Computed values

[r2SCAN+rVV10] otherwise H-covered Si(110), band of the bend of SiH bonded to three Si (4 modes per cell) at the reacting site before the step AsH3(g) → AsH2* + H* (at two bonded surface atoms (bare Si and bare Si)), 1.3 nm² cell: position of the band's lowest-lying mode in the harmonic approximation = 617 cm-1, maximum harmonic wavenumber among the band's modes = 636 cm-1